First-principles data

Compound	Case	Functional	Remark	Average O-Ti bond length to the surface [Å]	Mean qB of the largest adsorbed fragment of each molecule [e]	μ_cell(inhibited) − μ_cell(uninhibited), positive for the positive end outward [e Å]
amorphous TiO2 with 4.1 OH/nm²	inhibitor layer of acetylacetone (enol) (bound by Hacac + OH* → C5H7O2* + H2O), 1.46 nm² supercell, coverage of 0.7 molecules/nm²	r2SCAN+rVV10	one patch of a glass that a learned potential made; sensitive to the site	1.99	-0.54	0.57